Calculated properties

Within transition-state theory on rev-vdW-DF2//r2SCAN+rVV10, bis(tert-butylimido)bis(dimethylamido)molybdenum adsorbed on a full inhibitor layer of butanethiol (bound by BuSH → C4H9* + S* + ½ H2; 2.7 per nm²), less one molecule per cell, on bare W(110) (1.48 nm² cell) (remark: not checked against measurements; with estimated vibrations) is found to have an activation energy for molecular desorption from the Arrhenius equation at 250 °C of 0.79 eV, a log10(k$_{des}$/s⁻¹) for molecular desorption at 150 °C of 10.3 and a log10(k$_{des}$/s⁻¹) for molecular desorption at 250 °C of 12.1.
Within ωB97M-V//ωB97X-D3(BJ), SnF$_{3}$Br⁻(g) → SnF$_{3}$⁻(g) + Br(g) (remark: not checked against measurements) is found to have a dissociation energy D_0 of 1.41 eV.
Within RPBE + dilute-defect thermodynamics, PdSi [Pnma] (0.2 at.% excess Si) (remark: the same calculation in r2SCAN missed its lab check on diffusion in compounds; a lower path may exist) is found to have an effective activation energy of Pd vacancy diffusion along the c axis at 300 °C (formation + migration) of 2.15 eV, an E$_{a}$ = E$_{f}$ + E$_{m}$ for diffusion along [001] mediated by Pd antisite-vacancy pairs at 300 °C, effective value of 5.37 eV, an E$_{a}$ = E$_{f}$ + E$_{m}$ for diffusion along [001] mediated by Si antisite-vacancy pairs at 300 °C, effective value of 1.87 eV and a Q$_{eff}$ for c-axis diffusion via divacancies at 300 °C, E$_{f}$ + E$_{m}$ of 2.20 eV.
Within HSE06-D3(BJ)//r2SCAN+rVV10, the reaction C5HF6O2* + H2 → Hhfac + H* at a full inhibitor layer of hexafluoroacetylacetone (enol) (bound by Hhfac + OH* → C5HO2F6* + H2O; 0.7 per nm²) on methylated a-SiO$_{2}$ slab modeling SiOCH, bearing 2.8 Si-CH$_{3}$ groups and 1.4 OH groups per nm² (1.45 nm² cell) (remark: r2SCAN+rVV10 missed its lab check on layers' densities and losses; one patch of a glass that a learned potential made; the slab may have a lower form) is found to have an energy barrier with respect to the adsorbed state of 1.67 eV, a TS energy relative to separated reactants of 1.60 eV, a final-state energy with products adsorbed, relative to reactants at infinite separation of 0.27 eV, a ΔE$_{r}$ for non-interacting reactants going to non-interacting products of 0.81 eV and a by-product desorption energy of 0.54 eV.
O adatom on a freestanding BiOCl monolayer was studied in rev-vdW-DF2 (remark: the same atoms are lower as another defect; not checked against measurements), where its neutral defect formation energy referenced to O$_{2}$ gas equals 2.15 eV.
A Hf atom (in C5H5Hf; bonded to 5 C, and to 3 O of the surface) of the adsorbed product of the step O-H* + (O)2Hf(C5H5)(NMe2)* → (O)3Hf(C5H5)* + HNMe2 (earlier: HfCp(NMe2)3 binds at O-H and loses NMe2 as HNMe2, then the grafted group loses NMe2 as HNMe2 to another O-H) on hydroxylated ($\bar{1}$11) surface of monoclinic HfO$_{2}$ with 2.3 terminal and 2.3 bridging OH groups per nm² (coverage 0.76 per nm²) was studied in r2SCAN ΔSCF on r2SCAN+rVV10 geometries (remark: its lab check passed, but had no case like this; its calibration, in a metal, may not carry over; the product may have lower forms; less sure for a transition metal in a compound), where its Hf 4f7/2 XPS peak position on a binding-energy scale zeroed at the adsorbate-free surface's vacuum level and calibrated with one measured line equals 21.25 eV.
A Zn atom (bonded to 5 O at 1.90 to 2.40 Å) in non-crystalline In–Ga–Zn oxide with [In]:[Ga]:[Zn] = 3:1:1 (defect-free, quenched sample 4) was studied in HSE06 on r2SCAN geometries (remark: such values missed their lab check; a learned potential made the glass), where its C_Q(⁶⁷Zn) equals 19.8 MHz.
Within B2GP-PLYP-D3(BJ)//ωB97X-D3(BJ), the HfClBr + Br channel of gas-phase HfClBr$_{2}$ dissociation (remark: not checked against measurements) is found to have a D_0 of 4.56 eV.
Within PBEsol, Gd,F-codoped t-HfO$_{2}$ (P42/nmc) with 3.12% Gd on the cation sublattice and 1.56% F on the anion sublattice (stress-free, one quasi-random Hf31GdO63F cell) (remark: not checked against measurements) is found to have a short lattice constant of the pseudocubic cell of 5.059 Å, a second-longest pseudocubic lattice parameter of 5.059 Å and a longest pseudocubic axis of 5.181 Å.
Within rev-vdW-DF2 on r2SCAN+rVV10 geometries, one Sb atom on free-standing pristine monolayer 1T-ZrS2 (remark: the same calculation in r2SCAN+rVV10 missed its lab check; may not be converged) is found to have a depth of the deepest binding site below the free-atom energy (positive if bound) of 0.94 eV and a transition-state energy for penetration relative to the free atom of 1.80 eV.
Within scalar-relativistic LDA, an isolated pair of neutral Li and Y atoms (lowest electronic state found, relative to the separate atoms) (remark: not checked against measurements) is found to have a pair interaction energy at an interatomic distance of 0.35 Å of 749.1 eV, a pair interaction energy at an interatomic distance of 0.4 Å of 544.5 eV, a pair interaction energy at an interatomic distance of 0.45 Å of 400.2 eV, a pair interaction energy at an interatomic distance of 0.5 Å of 298.6 eV, a pair interaction energy at an interatomic distance of 0.6 Å of 174.9 eV and a pair interaction energy at an interatomic distance of 0.7 Å of 109.2 eV.
Within rev-vdW-DF2, 1,3-dimethylimidazol-2-ylidene adsorbed on Ru(0001), with a full layer of H in fcc hollows (coverage 0.99 per nm², intact) (remark: at best metastable, as a reacted form is lower in r2SCAN+rVV10) is found to have a shortest C-Ru bond length between adsorbate and surface of 2.08 Å.
an adlayer of PhMe on Mo(110) (1.12 nm² cell) was studied in r2SCAN+rVV10//rev-vdW-DF2 (remark: not checked against measurements; a forced packing, past saturation), where its E$_{ads}$ per adsorbate at 3.6 nm⁻² (average, negative = bound) equals -1.49 eV.
EtOH adsorbed on β-Si3N4(0001) with 6.0 OH and 6.0 NH per nm² (coverage 0.67 per nm², intact) was studied in r2SCAN+rVV10 (remark: the surface is metastable, as it has a lower form), where its surface deformation energy equals 0.32 eV, its adsorbate preparation energy equals 0.02 eV, its interaction term of the adsorption energy, with adsorbate and surface in their deformed geometries equals -1.13 eV and its adsorption energy contribution from nonlocal vdW correlation equals -0.19 eV.
Within r2SCAN+rVV10//rev-vdW-DF2, loss of N(CH$_{3}$)$_{2}$ from surface-bound Al(CH$_{2}$CHCH$_{2}$)(N(CH$_{3}$)$_{2}$), giving Al(CH$_{2}$CHCH$_{2}$)* + N(CH$_{3}$)$_{2}$*, on Al/Ni-terminated NiAl(110) (remark: this method puts whole depositions too far uphill) is found to have a reaction energy at infinite separation of the adsorbed species of 0.84 eV.
a near-interface Si dangling bond with three Si back-bonds at Si$_{2}$N$_{2}$O/Si(001) (1.0 Å into the Si from interface 2, total charge +1, reaction: Si-H + H in a bond of the channel → bare Si + H2) was studied in HISS (remark: one path at one site in one model; the H2 is bound to the site; the reactants have a lower arrangement; the same calculation in HSE06 missed its lab check), where its E$_{IS}$ − [E(DB⁰) + E(H$_{2}$, gas) + E(h⁺ at Si VBM)] equals -0.56 eV.
an adatom of H on the Se face on free-standing monolayer WSSe (Janus 2H) was studied in r2SCAN+rVV10, where its q at E$_{F}$ = E$_{VBM}$ + E$_{g}$/2 equals 0.00 e.
Within rev-vdW-DF2, Rh(CH3)Cl2 adsorbed on Al/Rh-terminated RhAl(110) (remark: this method missed its lab check) is found to have an E$_{form}$ using solid Rh and CH$_{4}$, HCl and H$_{2}$ gases as references of -0.82 eV.
An O atom (bonded to 1 In and 2 Ga; 3.40 Å from the defect) at interstitial H (charge +1; as a hydroxyl; nearest metals Ga at 2.3 Å, Ga at 2.6 Å, In at 2.7 Å, Ga at 2.9 Å and Ga at 3.1 Å) in a-InGaZnO$_{4}$ at a low density of 4.75 g/cm³ was studied in LAK on r2SCAN geometries (remark: such values missed their lab check; a learned potential made the glass; includes a lasting rearrangement of the glass), where its oxygen-17 quadrupolar coupling C_Q equals 5.76 MHz.
CH$_{2}$CCH on the (111) surface of iridium was studied in rev-vdW-DF2 (remark: this method missed its lab check), where its reaction energy of formation from gaseous CH$_{4}$ and gaseous H$_{2}$ equals 2.39 eV.
RuCl4 on Al-terminated RuAl(100) was studied in r2SCAN+rVV10//rev-vdW-DF2 (remark: the same calculation in rev-vdW-DF2 missed its lab check; may be bound too weakly, as this method favours another spin), where its adsorbate binding energy (negative = attractive) equals -7.04 eV and its formation energy E$_{f}$ with respect to solid ruthenium and gaseous HCl and H$_{2}$ equals -5.19 eV.
Within r2SCAN+rVV10, a free-standing (110) film of 10 cation layers cut from rock salt (Fm-3m) MgO (in-plane lattice relaxed, with areas as cut, bare) (remark: not checked against measurements) is found to have a mean interplanar spacing of cation planes 1 and 2 over both film surfaces, indexed from each surface inwards of 1.277 Å, a mean interplanar spacing of cation planes 2 and 3 over both film surfaces, indexed from each surface inwards of 1.591 Å, a mean interplanar spacing of cation planes 3 and 4 over both film surfaces, indexed from each surface inwards of 1.448 Å, a mean interplanar spacing of cation planes 4 and 5 over both film surfaces, indexed from each surface inwards of 1.505 Å and a mean interplanar spacing of cation planes 5 and 6 over both film surfaces, indexed from each surface inwards of 1.474 Å.
Within PBEsol on r2SCAN geometries, Sn_W substitutional defect in amorphous W$_{4}$N (mean over sites) (remark: not checked against measurements; a learned potential made the glass) is found to have a substitution energy with bulk Sn and bulk W as reference states of 0.98 eV.
the gas-phase reaction Si3H8 → SiH3SiSiH3 + H2 was studied in transition-state theory on ωB97M-V//PBE0-D3(BJ) with Lindemann falloff (remark: this method missed its lab check on main-group rates; the saddle lies below the separated products), where its log10(k/s⁻¹) at 300 °C and 100 Pa N$_{2}$ equals -4.5.
A substitutional C impurity at the As site (CAs) in cubic AsB (charge -1, no free-carrier scattering, 1e20 defects/cm³) was studied in PBEsol (partly with r2SCAN force constants) + T-matrix and Boltzmann transport (remark: the same calculation in r2SCAN missed its lab check on dopants that give free carriers; from a small supercell, whose images affect the defect strongly), where its mean rate of pure mass-difference scattering of phonons by defects at 1.5 THz equals 0.16 ns⁻¹, its mean rate of pure mass-difference scattering of phonons by defects at 2 THz equals 0.49 ns⁻¹, its mean rate of pure mass-difference scattering of phonons by defects at 3 THz equals 2.4 ns⁻¹, its mean rate of pure mass-difference scattering of phonons by defects at 4 THz equals 8.9 ns⁻¹, its mean rate of pure mass-difference scattering of phonons by defects at 6 THz equals 48 ns⁻¹ and its mean rate of pure mass-difference scattering of phonons by defects at 8 THz equals 53 ns⁻¹.
Within transition-state theory on r2SCAN+rVV10, MoCl5 adsorbed on a full inhibitor layer of butanal (bound by butanal → C4H7O* + ½ H2; 5.6 per nm²) on TiN (100), bare (1.78 nm² cell, gas at 10 Pa) (remark: not checked against measurements; each molecule is taken to wait as the bound ion; the adsorbed precursor is ionized, so this holds only at about one per cell; with estimated vibrations) is found to have a log10 of the fractional coverage of physisorbed or chemisorbed intact molecules in equilibrium with the gas at 400 °C, not counting reactions of -2.6.
gaseous InH2(NEtMe) was studied in PBE0-D3(BJ), where its distance from the central In to the ligand H atom equals 1.709 Å, its distance from the central In to the ligand N atom equals 2.025 Å, its q$_{IAO}$ of the central In equals 0.64 e and its Q$_{Bader}$ of the central In equals 1.22 e.
Within r2SCAN+rVV10//rev-vdW-DF2, the reaction SiH2Cl2* → SiHCl2* + H* on Co/Si-terminated CoSi(100) precovered with 20.5 Co per nm² (1.17 nm² cell) (remark: the same calculation in rev-vdW-DF2 missed its lab check on clean surfaces' barriers; the energy of spin polarization is rev-vdW-DF2's; an adsorbed state may be short-lived; the saddle is mainly another motion than the bond's breaking; the slab's lower magnetic state isn't used; further bonds break past the saddle) is found to have an activation energy of the reverse reaction from the separately adsorbed products of 2.73 eV.
A Ga atom (bonded to 5 O; to 4 O without the defect; 3.90 Å from the defect) at an O vacancy holding one H (charge +1; as H on metal; the missing O was bonded to 3 Ga; nearest metals Ga at 1.7 Å, Ga at 2.0 Å, Ga at 2.2 Å, Ga at 3.5 Å and Ga at 3.5 Å) in amorphous In-Ga-Zn oxide (In:Ga:Zn = 1:3:2) was studied in r2SCAN (remark: not checked against measurements; a learned potential made the glass; without the cell's charged background, about 0.2 eV higher per unit of positive charge; with the core hole its sign may differ), where its initial-state gallium 1s core-electron binding energy minus its mean value in the film without defects equals 0.54 eV and its initial-state gallium 1s core-electron binding energy minus that of the same atom without the defect equals 0.55 eV.
Within RPBE on rescaled PBEsol geometries, a foreign Mo atom on the (111) crystal face of Cu [Fm$\bar{3}$m, No. 225] (unreconstructed, with the A step (close-packed, with a square microfacet), on the vicinal (557) surface with terraces 12.4 Å wide, one Mo per 7.6 Å of step, with Mo as an adatom on the terrace, in an fcc hollow) (remark: relaxed with another moment than this method's) is found to have a Mo magnetic moment of 3.6 Bohr magnetons.
gaseous AlMe(iPr)⁺ (singlet, cation of: isopropyl(methyl)aluminium) was studied in ωB97X-D3(BJ), where its shortest center-to-ligand Al-C distance equals 1.907 Å, its longest Al(center)–C(ligand) distance equals 1.930 Å and its angle C-Al-C equals 179 deg.
The reaction Si-H + H2O → Si-OH + H2 of one molecule with one Si-H bond in hydrogenated silicon nitride glass (SiN:H, H atomic fraction 20%) represented by Si$_{44}$N$_{62}$H$_{26}$ (at one 1.48 Å bond picked for a low transition state, with the attacked Si bonded to 1 H and 3 N, and the leaving H to 1 Si) was studied in PBE0-D3(BJ) on r2SCAN+rVV10 geometries (remark: the same calculation in r2SCAN+rVV10 missed its lab check on reaction energies; the glass is a bond-switching model), where its final-state energy relative to the free reactant molecule and pristine glass (by-product in the gas phase, negative if exoergic) equals -1.10 eV.